Simulation summary

InGaZnO₄ (amorphous, low density, 5.53 g/cm³), hydroxyl's O at interstitial H (charge -1; with two electrons trapped on metals); LAK ΔSCF on r2SCAN geometries (remark: a learned potential made the glass; some sites may ionize in a larger cell; some sites aren't minima in HSE06; most sites include a lasting rearrangement of the glass; most sites are probably less stable than at charge +1); O 1s XPS BE shift variability between sites (1 SD, n = 32) 0.64 eV